At the DFT-r2SCAN level, triclinic CoPd$_{2}$Sb$_{8}$ [P-1, no. 2] shows a DOS near E$_{F}$ (about ±0.4 eV) of 0.400 states/eV per atom.
At the DFT-PBEsol level, a neutral Va$_{S}$ center (next to 1 S and 1 V) in monoclinic S$_{4}$SnV [P2$_{1}$/c, no. 14] (supercell size: 24 atoms) shows a DOS near E$_{F}$ (about ±0.4 eV) of 0.469 states/eV per atom, a spin polarization near E$_{F}$ of 44.59 %, a net μ$_{spin}$ per cell of 4.185 μB and a maximum atom-resolved spin moment of 1.220 μB.
At the optB88-vdW level, a Mn$_{Cr}$ center in cubic Cr$_{4}$MoPt [F-43m, no. 216] (substituted fraction x = 1/16) shows a DOS near E$_{F}$ (about ±0.4 eV) of 0.974 states/eV per atom.
At the r²SCAN+rVV10 level, a neutral Mg$_{i}$ center in tetragonal Ca$_{2}$MgP$_{3}$Pt$_{7}$ [I-4m2, no. 119] (supercell size: 26 atoms) shows a DOS near E$_{F}$ (about ±0.4 eV) of 0.287 states/eV per atom.
According to SOGGA, Zn substituting for Ge (9-fold site) in LaNi6Ge4 [P-6m2] (1 in 12) has a DOS near E$_{F}$ (about ±0.4 eV) of 0.583 states/eV per atom.
According to optB86b-vdW, S substituting for N (site 2 of 6) in Hf4Ti3CN6 [R3m] (5.56% S) has a DOS near E$_{F}$ (about ±0.4 eV) of 0.358 states/eV per atom.
At the r²SCAN+SOC level, hexagonal HfP$_{3}$Rh$_{6}$Si [P-6, no. 174] shows a DOS near E$_{F}$ (about ±0.4 eV) of 0.427 states/eV per atom.
According to DFT-PBEsol, monoclinic Nb$_{2}$Pt$_{6}$TaW$_{3}$ [C2/m, no. 12] has a DOS near E$_{F}$ (about ±0.4 eV) of 0.661 states/eV per atom and an E$_{mix}$ (ref. WNbPt$_{2}$ and WTaPt$_{2}$, both Cmmm) of -0.893 meV atom⁻¹.